Computed values

amorphous indium-zinc oxide (2:1 In:Zn), In atom (bonded to 5 O at 2.12 to 2.23 Å), defect-free, quenched sample 6 / LAK on r²SCAN geometries (remark: such values missed their lab check, which had only other elements; a learned potential made the glass) / ¹¹⁵In NQCC (C_Q): 118 MHz